Calculated properties

According to r2SCAN+rVV10, 4H-SiC(11-20), clean before adsorbing 18.6 H nm⁻² (periodic surface cell, 1.07 nm² in area) (remark: a rebuilt layer, which a real surface needn't reach; from a provisional projection) has an initial-state average ICOHP of the back bonds to C left unbroken, for surface Si that gains 1 added H neighbors of -8.52 eV and a ⟨ICOHP⟩ of intact Si–C backbonds, after modification, surface Si with 1 added H of -7.11 eV.